Calculated properties

At the HSE06-D3//r2SCAN+rVV10 level, atomic Cl adsorbed on hydroxylated monoclinic HfO2(-111), with 2.3 terminal OH and 2.3 bridging OH per nm² (coverage 0.76 per nm²) (remark: not checked against measurements) shows an adsorption energy (negative if bound) of -1.21 eV and an adsorption energy (against half a free Cl2 molecule) of 0.10 eV.
According to rev-vdW-DF2//r2SCAN+rVV10, the reaction Cl* + H* → HCl(g) (recombinative desorption) at the two atoms of one dimer (Ge-Cl and Ge-H) on otherwise H-covered Si0.75Ge0.25(001)-2×1, strained to the lattice of Si (−1.0%) (2.36 nm² cell) (remark: not checked against measurements; one random arrangement of the alloy) has a reaction energy (to the separated products) of 1.83 eV, a reaction energy (to the adsorbed products, before desorption) of 1.56 eV and a desorption energy of the gaseous product of 0.27 eV.
According to HSE06-D3(BJ)//r2SCAN+rVV10, the reaction Sn(acac)* + F* + Sn(acac)2(g) → Sn(acac)2* + SnF(acac)(g) at a top Sn atom (originally bonded to 6 F) on (001) SnF₄ surface (1.65 nm² cell) (remark: not checked against measurements) has a reaction energy of the ligand's uptake of -0.06 eV.
According to RPBE, the C54-TiSi₂(001)/B (6.8 nm⁻²)/C54-TiSi₂(001) junction (listed from the bottom up, close-packed rows parallel, with a the shortest axis and c the longest) (remark: the same calculation in r2SCAN missed its lab check; an idealized interface; the parted faces rebuild; a lower structure may exist) has a work of separation (at the weakest cut) of 2.75 J/m².
At the DFT-PBEsol level, YCuSi in P6₃/mmc (r2SCAN structure) shows a mean Fermi velocity of 4.37 ×10⁵ m/s.
According to DFT-HSE06, an N dangling bond bonded to two Si, close to the interface of Si₃N₄ on polar Al₀.₂₅Ga₀.₇₅N faces (3.3 Å into the amorphous Si3N4 from interface 1, the metal face, (0001), of Al0.25Ga0.75N against Si3N4) (remark: one site in one model; the glass itself may hold the carrier; the defect moves or rebonds away from this site; this method missed its lab check) has a transition level above valence band of Al0.25Ga0.75N (0/-1) of 0.91 eV, a transition level below conduction band of Al0.25Ga0.75N (0/-1) of 2.81 eV, a transition level above valence band of amorphous Si3N4 (0/-1) of 0.30 eV and a transition level below conduction band of amorphous Si3N4 (0/-1) of 4.14 eV.
At the r2SCAN + transition-state theory with r2SCAN vibrations level, the Al vacancy on Al-terminated θ-CuAl2(110) (top atoms shifted to the lowest form found in the cut's own cell) (remark: this method missed its lab check on pure metals' adatoms; the path runs obliquely to this direction) shows a log10 of the defect's own diffusion coefficient in cm²/s at 300 °C (across [1-11]) of -8.4, a log10 of the surface mass-transport diffusivity δD in cm³/s at 100 °C (across [1-11], stoichiometric crystal) of -26.4, a log10 of the surface mass-transport diffusivity δD in cm³/s at 300 °C (across [1-11], stoichiometric crystal) of -20.8 and a log10 of the surface mass-transport diffusivity δD in cm³/s at 400 °C (across [1-11], stoichiometric crystal) of -19.3.
According to DFT-PBEsol, polar orthorhombic (Pca21) HfO2 with Co on 6.25% of the cation sites and compensating vacancies on 3.12% of the O sites (stress-free, one quasi-random Hf30Co2O62 cell, uniform polarization reversal with oxygen crossing the cation planes, through Pbcm) (remark: not checked against measurements) has a switching barrier of 145.8 meV per formula unit, an energy of the reversed state relative to the start, with the dopants left in place of 0.1 meV per formula unit and a spontaneous polarization (half the charge switched along c) of 65.8 μC/cm².
According to rev-vdW-DF2, the band of the N-H stretch of weakly hydrogen-bonded NH bonded to two Si (3 modes per cell) at the reacting site before the step N-H* + Hf(OMe)4 → N-Hf(OMe)3* + MeOH on NH₂/NH-terminated β-Si₃N₄(0001) (6.0 NH₂ nm⁻², 6.0 NH nm⁻²) (1.5 nm² cell) (remark: such values missed their lab check in r2SCAN+rVV10) has a harmonic wavenumber (intensity-weighted mean) of 3260 cm-1.
According to DFT-r2SCAN, the C11b MoSi₂(110) homojunction with an interfacial fluorine coverage of 11.3 atoms/nm² (listed from the bottom up, close-packed rows parallel) (remark: an idealized interface) has a mean Bader charge of the interlayer's F atoms of -0.89 e, a shortest F-Si distance of 1.61 Å and a shortest F-Mo distance of 2.28 Å.
At the PBEsol on rescaled r2SCAN geometries level, an unsupported 1.05-nm-thick nanosheet with (110) faces, made of ruthenium aluminide in Pm3̄m (5 atomic layers, with 7.9 F atoms/nm² adsorbed in an ordered layer on the top face, 300 K, current along [001]) (remark: not checked against measurements; functionals differ widely on its moments) shows a ballistic conductance per width of 14.6 G₀/nm, a ballistic conductance per cross-sectional area of 1.07 ×10¹⁵ S/m², a ratio to the bulk's ballistic conductance per area of 0.837, a ratio to the bulk's conductivity (at the same constant relaxation time) of 0.609 and a ratio to the clean film's ballistic conductance (along the same crystal direction) of 0.915.
At the DFT-PBEsol level, randomly placed Ti atoms on Al sites in TiAl in P4/mmm (11.8 per 100 lattice sites, or 24% of the Al sites) shows a root-mean-square displacement of the atoms from their lattice sites of 0.05 Å and a largest principal strain against the perfect crystal at equal volume (in any cell, uncertain by up to 2 points) of 2.6 %.
At the LAK level, La on Hf's site in a stack of monoclinic HfO2(010) between Mo(110) electrodes with 5.6 more O per nm² (10.6 Å from the electrode's outer plane at interface 2, in the monoclinic HfO2, at a site bonded to 7 O, 9.4×10¹³ per cm²) (remark: one site in one model; not checked against measurements) shows a formation energy at the electrode's Fermi level (against double hcp La and hcp Hf) of 1.66 eV.
At the DFT-r2SCAN level, the 17 O atoms (those within 4 Å of the defect) at an O vacancy holding two H (charge 0; as two H on metals; the missing O was bonded to 1 Ga and 3 Zn; nearest metals Zn at 2.0 Å, Zn at 2.1 Å, Ga at 2.6 Å, Zn at 2.8 Å and Zn at 3.3 Å) in a-InGaZnO (In:Ga:Zn = 1:3:6) (remark: not checked against measurements; a learned potential made the glass) shows a mean initial-state O 1s binding-energy shift (relative to the same atoms without the defect) of 0.00 eV.
At the LDA on PBEsol geometries level, random vacancies on the N sublattice of tantalum nitride in P6̄m2 (2.9 per 100 lattice sites, or 6% of the N sites) shows a density of states at the Fermi level of 0.18 states/(eV atom).
According to optB88-vdW//rev-vdW-DF2, Al(N(CH₃)₂)2I* dissociation to Al(N(CH₃)₂)I* + N(CH₃)₂* on the Al/Sc termination of Al₃Sc(111) (remark: the same calculation in rev-vdW-DF2 missed its lab check) has an activation barrier from the adsorbed reactant of 0.70 eV and an energy of the transition state relative to the gas-phase reactant of -1.60 eV.